compound; symmetry; case; functional; remark; result
VTaRh6; P4/mmm; -; DFT (PBEsol); -; "lowest Γ-point phonon frequency excluding acoustic modes (imaginary reported as negative) 113.6 cm⁻¹; phonon-limited basal-plane resistivity at room temperature 9.919 μΩ·cm; 300 K lattice-scattering resistivity along c 9.777 μΩ·cm; electron-phonon coupling constant λ 0.261; electron MFP at room temperature 11.34 nm"
Mg2CdZnO4; R3m; +2% uniaxial strain along [0001]; DFT (PBEsol); -; mean strain normal to the load axis -0.506 %
RaAuSeF; P4/nmm; -1.5% biaxial strain in the (110) plane, other dimensions held; DFT (PBEsol); -; lowest Γ-point phonon frequency excluding acoustic modes (imaginary reported as negative) -49.90 cm⁻¹
Sc2TaC2; C2/c; -; DFT (PBEsol); -; "lowest Γ-point phonon frequency excluding acoustic modes (imaginary reported as negative) 142.1 cm⁻¹; electron-phonon coupling constant λ 0.221; electron MFP at room temperature 8.242 nm"
fergusonite LuNbO4; C2/c; +1.6% uniaxial strain along [100]; DFT (r2SCAN); -; calculated minimum direct band gap 4.204 eV
ScCo3Al2; P4/mmm; -; PBEsol+DMFT; -; calculated energy gap 0.00 eV
Sc3Se2S2; C2/m; -; SevenNet-l3i5 (machine-learned potential); without LO-TO splitting; highest optical phonon frequency at Γ 283 cm⁻¹
ZnSc2SSe3; P1; -; DFT (PBEsol); -; formation energy from the elements -1.20 eV per atom